Calculated properties

Crystal  Space group  System  Theory  Remark  Result
NaBH4  P42/nmc  Mg on Na's site  r²SCAN with HSE06 band edges  further charges may be stable  ZPL position for hole capture by a center of charge -1 6.12 eV; structural relaxation energy after a defect of charge -1 captures a hole 1.52 eV; average vibrational quantum for hole capture by a center of charge -1 50 meV; lower bound on the Huang–Rhys factor S for hole capture in charge state -1 30.6; classical NMP hole-capture barrier (initial charge state -1) 3.48 eV; free-to-bound emission peak (radiative hole capture, initial q = -1) 4.60 eV
Ba<sub>3</sub>Ru<sub>2</sub>O<sub>9</sub>(01-12) surface  #167  O-terminated, with BaO beneath  r²SCAN  -  vacuum work function 4.76 eV
Ba4AgZn3  Pmm2  (001) surface, ending in Ba over Zn and Ag  r²SCAN  -  vacuum work function 2.11 eV
beta-Ga<sub>2</sub>O<sub>3</sub>  -  interstitial H atom adjacent to the Ga vacancy (H<sub>i</sub>–V<sub>Ga</sub>)  r²SCAN  v_Ga–H_i can rearrange into a lower defect; the host may rearrange around v_Ga(-2); v_Ga can rearrange into a lower defect  pairing energy (positive means attraction) for V<sub>Ga</sub>′′ + H<sub>i</sub><sup>•</sup> ⇌ (V<sub>Ga</sub>–H<sub>i</sub>)′ 2.38 eV
LaSbO<sub>4</sub>  #14  Eu atom occupying a La lattice site (Eu<sub>La</sub>)  r²SCAN with HSE06 band edges  -  ZPL position for hole capture by a center of charge -1 3.53 eV; structural relaxation energy after a defect of charge -1 captures a hole 0.60 eV; average vibrational quantum for hole capture by a center of charge -1 69 meV; lower bound on the Huang–Rhys factor S for hole capture in charge state -1 8.7; classical NMP hole-capture barrier (initial charge state -1) 3.56 eV; free-to-bound emission peak (radiative hole capture, initial q = -1) 2.93 eV
MgZrIrIn  #216  C atom occupying an In lattice site (C<sub>In</sub>), at the defect's most favorable μ limit  r²SCAN with HSE06 band edges  -  ΔH<sub>f</sub> (E<sub>F</sub> = E<sub>VBM</sub> + E<sub>g</sub>/2) 3.29 eV
Sc<sub>2</sub>PdAg(1 0 0) surface  #123  terminated by a half-occupied layer of Sc, with PdAg beneath  r²SCAN  -  vacuum work function 3.10 eV
Eu(BH<sub>4</sub>)<sub>2</sub>(0 0 1) surface  #60  H-terminated, with H beneath, from the bulk band edges  r²SCAN  -  E<sub>vac</sub> − E<sub>VBM</sub> 4.05 eV
wurtzite-derived Mg<sub>2</sub>SbN<sub>3</sub>  -  Sb antisite on the N site (Sb<sub>N</sub>), Wyckoff position 8b at (0.16, 0.17, 0.39)  DD-RSH-CAM  further charges may be stable  transition level (+3/+4) above E<sub>v</sub> 0.74 eV; transition level (+3/+4) below E<sub>c</sub> 2.59 eV; triple donor level (+2/+3) above E<sub>v</sub> 0.84 eV; triple donor level (+2/+3) below E<sub>c</sub> 2.49 eV; double donor level (+1/+2) above E<sub>v</sub> 1.66 eV; double donor level (+1/+2) below E<sub>c</sub> 1.67 eV
ScFe<sub>6</sub>Ga<sub>6</sub>  #71  one iron and one gallium atom with their lattice sites swapped, charge: 0  r²SCAN  -  ΔE for site exchange of a nearby atom pair 0.87 eV
Ba3P2O  Pbam  (110) surface, ending in 2 Ba over P, from the bulk band edges  HSE06  -  E<sub>vac</sub> − E<sub>VBM</sub> 1.94 eV
gamma-Ca<sub>2</sub>SiO<sub>4</sub>  #62  Si interstitial (Si<sub>i</sub>)  r²SCAN with HSE06 band edges  further charges may be stable  unpaired electron count at charge +4 0.00; unpaired electron count at charge +2 0.00; unpaired electron count at charge +1 1; unpaired electron count at charge 0 0.00
NiAs-type CuSn(10-11) surface  -  Sn-terminated, with Cu beneath  r²SCAN  -  vacuum work function 4.40 eV
NaGa<sub>2</sub>PaCl<sub>8</sub>  #10  -  r²SCAN+rVV10  -  calculated monolayer band gap with spin-orbit coupling 0.87 eV
sulvanite-type Cu3VTe4  P-43m  Te vacancy  r²SCAN+rVV10 with HSE06 band edges  -  unpaired electron count at charge +1 1; unpaired electron count at charge 0 0.00
CsCuS<sub>4</sub>(0 1 0) surface  #19  S-terminated, with S (out of CsS), Cs (out of CsS) and CuS beneath  r²SCAN+rVV10  -  specific surface energy 0.36 J m-2
orthorhombic Ca2Si  Pnma  interstitial Ca  r²SCAN with HSE06 band edges  further charges may be stable  double donor level (+1/+2) above E<sub>v</sub> 0.68 eV; double donor level (+1/+2) below E<sub>c</sub> 0.03 eV; donor level (0/+1) above E<sub>v</sub> 0.70 eV; donor ionization energy (0/+1) 0.01 eV
Ta<sub>3</sub>B<sub>2</sub>  #127  neutral Ta vacancy (V<sub>Ta</sub>), 2a position, fractional coordinates 0, 0, 0, tantalum-rich environment  r²SCAN  -  defect formation energy without geometry optimisation 3.85 eV; ΔM<sub>tot</sub> 0.0 μB
Ca3WO6  P21/c  F on O's site, site 4e at 0.26 0.73 0.43  r²SCAN with HSE06 band edges  further charges may be stable  donor level (0/+1) above E<sub>v</sub> 3.87 eV; donor ionization energy (0/+1) 0.81 eV
B20 MnSi(1 1 0) surface  -  Si-terminated, with MnSi beneath  r²SCAN  -  vacuum work function 4.93 eV
C10H14Cu2I2N4Se2  P21/c  I vacancy  r²SCAN+rVV10 with HSE06 band edges  -  ZPL position for hole capture by a center of charge 0 2.00 eV; structural relaxation energy after a defect of charge 0 captures a hole 0.86 eV; average vibrational quantum for hole capture by a center of charge 0 21 meV; lower bound on the Huang–Rhys factor S for hole capture in charge state 0 42.0; classical NMP hole-capture barrier (initial charge state 0) 0.37 eV; free-to-bound emission peak (radiative hole capture, initial q = 0) 1.13 eV
AgIn(SO4)2  C2/m  Ag on In's site, in the growth that favours it most  r²SCAN with HSE06 band edges  further charges may be stable  ΔE<sub>f</sub>(q = -1) with the Fermi energy at the VBM 1.52 eV; ΔE<sub>f</sub>(q = -2) with the Fermi energy at the VBM 4.33 eV
alpha-quartz SiO<sub>2</sub>  -  S atom occupying an O lattice site adjacent to a Ga atom occupying a Si lattice site (S<sub>O</sub>–Ga<sub>Si</sub>)  r²SCAN  Ga_Si–S_O(+3) has rearranged away from the named sites; Ga_Si–S_O(+3) may not be converged  triple donor level (+2/+3) above E<sub>v</sub> -0.33 eV
CuHg<sub>2</sub>AlSe<sub>4</sub>  #82  Al antisite on the Cu site (Al<sub>Cu</sub>), at the defect's most favorable μ limit  r²SCAN+rVV10 with HSE06 band edges  further charges may be stable  ΔH<sub>f</sub> (E<sub>F</sub> = E<sub>VBM</sub> + E<sub>g</sub>/2) 0.12 eV